compound	space group	case	observed	method	remark	result
body-centered tetragonal Sn	#139	-	-	r2SCAN	-	electronic density of states near the Fermi level (within about 0.2 eV) 0.495 states/eV per atom; average band velocity magnitude at E_F 16.18 10⁵ m/s
Cr2F8InLi	#97	spin-restricted	-	PBE0	-	calculated band-gap energy 2.18 eV
MgO7Si2Sn	#5	+2.25% shear deformation between [001] and [010]	-	PBE	-	effective mass of electrons 0.45 m_0
B3N4Sc	#25	at 1.5 gigapascals	-	GFN1-xTB (tight binding)	-	cell volume per atom 8.9 Å³ per atom
MnO4Y2	#64	-	-	r2SCAN	-	calculated lowest unoccupied minus highest occupied band energy on the Brillouin-zone sampling grid (can exceed the band gap, 0 if smaller than 0.1 eV) 1.32 eV
HfN2Zr	#12	-	-	r2SCAN+rVV10	-	electronic density of states near the Fermi level (within about 0.2 eV) 0.241 states/eV per atom
GeMoSi3V	#38	-	-	PBE	-	formation energy per atom -0.36 eV/atom
MgZnHf2O6	R3	-2.4% biaxial strain in the (0001) plane, other dimensions held	-	PBEsol	-	effective mass of electrons 1.57 m_0
2H-SnS2	P-3m1	-	-	r2SCAN+D3(BJ)	-	cell volume per atom 22.9 Å³ per atom
GeSi5	#119	-	-	PET-MAD-S 1.6 (machine-learned potential)	without LO-TO splitting	highest optical phonon frequency at Γ 498 cm-1
WS2	-	sheet, +2% uniaxial strain in its plane, at right angles to a shortest lattice vector, other dimensions held	-	PBEsol	-	calculated lowest direct bandgap 1.810 eV
cubic BN	-	under biaxial strain of -1% in the (001) plane	unstrained BN (zincblende, F-43m): static permittivity 7.1	PBE	-	static k value 6.9
AlO4Ta	#12	-	-	HSE06@PBE	-	calculated lowest direct bandgap 6.250 eV
HfSe4Ta	-	atomically thin sheet	-	PBE	-	lattice constant a 3.619 Å; unit cell dimension b 6.295 Å; avg. NN distance r_NN 2.630 Å; vertical distance between the top and bottom atoms 3.258 Å; shortest center-to-vertex distance in the Hf coordination polyhedron 2.671 Å; maximum first-shell Hf–neighbour separation r_max 2.676 Å
Hf3S8Ti	#10	-	-	PBE+D3(BJ)	-	calculated band-gap energy 0.35 eV
Mo2ReS8V	#187	under biaxial strain of -2% in the (0001) plane	-	PBE+D3(BJ)	-	cell volume per atom 16.5 Å³ per atom
Ni2CoPd	P4/mmm	-	-	PET-OMat-S (machine-learned potential)	-	cell volume per atom 12.0 Å³ per atom
AsBiSe2Te	#160	lattice fixed to that of BiSbSe2Te	-	PBE0@PBE	-	calculated lowest direct bandgap 1.375 eV
CsCl-type AuZn	-	-	-	PBEsol	without LO-TO splitting	highest optical phonon frequency at Γ 144 cm-1
Cl3FeRb	#194	under biaxial strain of -1% in the (0001) plane	unstrained Cl3FeRb (CsNiCl3 type, P63/mmc): a = 7.06, c = 6.02 Å	r2SCAN	-	lattice constant a 7.043 Å; c-axis lattice parameter 5.906 Å; D_calc 3.242 g/cm³; avg. NN distance r_NN 2.682 Å; shortest center-to-vertex distance in the Cl coordination polyhedron 2.472 Å; maximum first-shell Cl–neighbour separation r_max 2.472 Å
MgNiZn	Imma	-2.25% uniaxial strain along [100]	-	SevenNet-l3i5 (machine-learned potential)	-	energy relative to the unstrained structure 2.399 meV per atom; longitudinal stress in uniaxial tension (+) or compression (−) -2.371 GPa
A15 Zr3Au	Pm-3n	-	-	PBE	without LO-TO splitting	highest optical phonon frequency at Γ 235 cm-1
La2YAl3O9	P-3m1	+1.6% uniaxial strain along [11-20]	-	LDA	-	calculated band-gap energy 3.01 eV
AsIn3NSb	#156	-	-	PBEsol	-	lattice constant a 4.106 Å; c-axis lattice parameter 20.86 Å; D_calc 6.053 g/cm³; avg. NN distance r_NN 2.446 Å; shortest center-to-vertex distance in the Sb coordination polyhedron 2.726 Å; maximum first-shell Sb–neighbour separation r_max 2.895 Å